1. GeScBiSe2Te2 (#25): PBEsol (remark: doubtful) average DOS within approximately ±0.4 eV of the Fermi level 0.137 states/eV per atom